DFT results

formula & symmetry & functional & remark & result \\
\hline
K$_3$PS$_3$ & R3m & PBEsol & - & arithmetic mean of the Voigt and Reuss shear moduli 9.50 GPa; Young's modulus E in the Hill approximation 24.33 GPa; C11 26.71 GPa; C12 6.68 GPa; C13 14.96 GPa \\
SrCa$_4$CdS$_6$ (strontium calcium cadmium sulfide) & C2/m & PET-OMAD-S (machine-learned potential) & - & arithmetic mean of the Voigt and Reuss shear moduli 34.79 GPa; Young's modulus E in the Hill approximation 87.45 GPa; Poisson's ratio ν$_H$ in the Hill approximation 0.257; speed of sound (longitudinal, polycrystalline) 5.604 km/s; polycrystalline transverse sound velocity 3.207 km/s; Θ$_D$ (elastic) 375.1 K \\
HfNb$_2$CN$_2$ & Immm & PBEsol & doubtful: two programs disagree under PBEsol & arithmetic mean of the Voigt and Reuss shear moduli 145.4 GPa; Young's modulus E in the Hill approximation 375.0 GPa \\
Pd7Pb & I4/mmm & GFN1-xTB (tight binding) & - & arithmetic mean of the Voigt and Reuss shear moduli 30.01 GPa; Young's modulus E in the Hill approximation 84.14 GPa; C11 161.9 GPa; C12 132.2 GPa; C13 132.1 GPa; C33 168.8 GPa \\
Y$_4$Se$_3$SCl$_4$ & Fmm2 & MACE-MPA-0+D3(BJ) (machine-learned potential) & - & arithmetic mean of the Voigt and Reuss shear moduli 14.12 GPa; Young's modulus E in the Hill approximation 36.03 GPa; highest zone-center phonon frequency of the computed cell 280.8 1/cm; mixing enthalpy with respect to Pmmn YSCl and Pmmn YSeCl 2.793 meV/atom; Poisson's ratio ν$_H$ in the Hill approximation 0.276 \\
distrontium germanide & Fm-3m & PBEsol & - & arithmetic mean of the Voigt and Reuss shear moduli 17.59 GPa; Young's modulus E in the Hill approximation 44.04 GPa; C11 65.17 GPa; C12 11.82 GPa; C44 13.23 GPa; highest zone-center phonon frequency of the computed cell 149.0 1/cm \\
ZrAgGa & I4mm & MACE-MPA-0 (machine-learned potential) & - & arithmetic mean of the Voigt and Reuss shear moduli 37.63 GPa; Young's modulus E in the Hill approximation 100.4 GPa; C11 132.9 GPa; C12 85.17 GPa; C13 85.04 GPa; C33 134.2 GPa \\
ZrV$_3$Co$_2$ intermetallic & Fmm2 & MACE-MPA-0 (machine-learned potential) & - & arithmetic mean of the Voigt and Reuss shear moduli 26.80 GPa; Young's modulus E in the Hill approximation 75.47 GPa; highest zone-center phonon frequency of the computed cell 219.9 1/cm; Poisson's ratio ν$_H$ in the Hill approximation 0.408; speed of sound (longitudinal, polycrystalline) 4.913 km/s; polycrystalline transverse sound velocity 1.936 km/s \\
RhPtNi$_2$Cu$_4$ intermetallic & Fmm2 & PET-OMat-S (machine-learned potential) & - & arithmetic mean of the Voigt and Reuss shear moduli 63.43 GPa; Young's modulus E in the Hill approximation 169.9 GPa; highest zone-center phonon frequency of the computed cell 252.1 1/cm; mixing enthalpy with respect to Pmm2 PtNiCu$_2$ and Pmm2 RhNiCu$_2$ 0.841 meV/atom; Poisson's ratio ν$_H$ in the Hill approximation 0.339; speed of sound (longitudinal, polycrystalline) 4.827 km/s \\
TiHfCAs & P63mc & PET-MAD-S 1.6 (machine-learned potential) & - & arithmetic mean of the Voigt and Reuss shear moduli 127.9 GPa; Young's modulus E in the Hill approximation 302.6 GPa; C11 293.0 GPa; C12 74.25 GPa; C13 89.79 GPa; C33 345.0 GPa \\
Mg$_4$HfGeO$_8$ & F-43m & PBEsol & - & arithmetic mean of the Voigt and Reuss shear moduli 72.77 GPa; Young's modulus E in the Hill approximation 188.8 GPa; C11 230.3 GPa; C12 117.3 GPa; C44 86.23 GPa \\
CrAl$_2$Ga$_2$ intermetallic & Fmmm & HSE06 & - & arithmetic mean of the Voigt and Reuss shear moduli 75.69 GPa; Young's modulus E in the Hill approximation 181.8 GPa; highest zone-center phonon frequency of the computed cell 433.9 1/cm; Poisson's ratio ν$_H$ in the Hill approximation 0.201; speed of sound (longitudinal, polycrystalline) 6.617 km/s; polycrystalline transverse sound velocity 4.048 km/s \\
LuAlCl$_6$ (lutetium aluminum chloride) & C2 & rVV10 & - & arithmetic mean of the Voigt and Reuss shear moduli 9.07 GPa; Young's modulus E in the Hill approximation 23.42 GPa; Poisson's ratio ν$_H$ in the Hill approximation 0.292 \\
Cd2Hg2S3Se & Amm2 & Stillinger-Weber (force field) & - & arithmetic mean of the Voigt and Reuss shear moduli 30.12 GPa; Young's modulus E in the Hill approximation 77.67 GPa; Poisson's ratio ν$_H$ in the Hill approximation 0.289; speed of sound (longitudinal, polycrystalline) 3.961 km/s; polycrystalline transverse sound velocity 2.157 km/s; Θ$_D$ (elastic) 242.8 K \\
Cs2ZnCl5 & P4/mmm & SevenNet-l3i5 (machine-learned potential) & - & arithmetic mean of the Voigt and Reuss shear moduli 3.93 GPa; Young's modulus E in the Hill approximation 10.37 GPa; C11 14.93 GPa; C12 3.18 GPa; C13 8.84 GPa; C33 18.97 GPa \\
CoPtNi & Imm2 & PET-OMat-S (machine-learned potential) & - & arithmetic mean of the Voigt and Reuss shear moduli 92.09 GPa; Young's modulus E in the Hill approximation 234.2 GPa; Poisson's ratio ν$_H$ in the Hill approximation 0.272; speed of sound (longitudinal, polycrystalline) 4.617 km/s; polycrystalline transverse sound velocity 2.586 km/s; Θ$_D$ (elastic) 368.6 K \\
V$_4$C$_3$ (vanadium carbide) & Cmmm & GFN1-xTB (tight binding) & - & arithmetic mean of the Voigt and Reuss shear moduli 82.08 GPa; Young's modulus E in the Hill approximation 212.6 GPa; Poisson's ratio ν$_H$ in the Hill approximation 0.295; speed of sound (longitudinal, polycrystalline) 6.941 km/s; polycrystalline transverse sound velocity 3.741 km/s; Θ$_D$ (elastic) 583.0 K \\
CaAuSb (calcium gold antimonide) & P6$_3$mc & PET-OMAD-S (machine-learned potential) & - & arithmetic mean of the Voigt and Reuss shear moduli 29.74 GPa; Young's modulus E in the Hill approximation 76.74 GPa; C11 122.9 GPa; C12 70.55 GPa; C13 37.33 GPa; C33 63.02 GPa \\
double half-Heusler Ti$_2$Ni$_2$InSb & - & PET-OMat-S (machine-learned potential) & - & arithmetic mean of the Voigt and Reuss shear moduli 62.75 GPa; Young's modulus E in the Hill approximation 160.2 GPa; C11 209.0 GPa; C12 74.31 GPa; C13 74.68 GPa; C33 207.9 GPa \\
digallium pentatelluride & Cmc2$_1$ & PET-MAD-S 1.6+D3(BJ) (machine-learned potential) & - & arithmetic mean of the Voigt and Reuss shear moduli 13.03 GPa; Young's modulus E in the Hill approximation 32.07 GPa; highest zone-center phonon frequency of the computed cell 250.2 1/cm; Poisson's ratio ν$_H$ in the Hill approximation 0.231 \\
Ti$_2$TaSi$_6$ (titanium tantalum silicide) & C222 & PET-OMAD-S (machine-learned potential) & - & arithmetic mean of the Voigt and Reuss shear moduli 106.2 GPa; Young's modulus E in the Hill approximation 258.2 GPa; Poisson's ratio ν$_H$ in the Hill approximation 0.215; speed of sound (longitudinal, polycrystalline) 7.059 km/s; polycrystalline transverse sound velocity 4.251 km/s; Θ$_D$ (elastic) 581.0 K \\
Mg$_2$CuAl intermetallic & Amm2 & PET-OMAD-S (machine-learned potential) & - & arithmetic mean of the Voigt and Reuss shear moduli 31.58 GPa; Young's modulus E in the Hill approximation 80.07 GPa; Poisson's ratio ν$_H$ in the Hill approximation 0.268; speed of sound (longitudinal, polycrystalline) 5.470 km/s; polycrystalline transverse sound velocity 3.080 km/s; Θ$_D$ (elastic) 394.1 K \\
ScPtCd intermetallic & I4mm & PET-OMat-S (machine-learned potential) & - & arithmetic mean of the Voigt and Reuss shear moduli 41.15 GPa; Young's modulus E in the Hill approximation 108.3 GPa; C11 135.1 GPa; C12 105.8 GPa; C13 68.04 GPa; C33 133.3 GPa \\
TiMo5CuAg & Pmm2 & PET-MAD-S 1.6 (machine-learned potential) & - & arithmetic mean of the Voigt and Reuss shear moduli 96.22 GPa; Young's modulus E in the Hill approximation 247.5 GPa; Poisson's ratio ν$_H$ in the Hill approximation 0.286; speed of sound (longitudinal, polycrystalline) 5.783 km/s; polycrystalline transverse sound velocity 3.165 km/s; Θ$_D$ (elastic) 425.0 K \\